Formula	Symmetry	System	Functional	Remark	γ_eng at τ_peak [%]
GaN	P63mc	B4 structure, fully relaxed (pure) shear in the (0001)[2-1-10] system	r2SCAN	not checked against measurements	31.5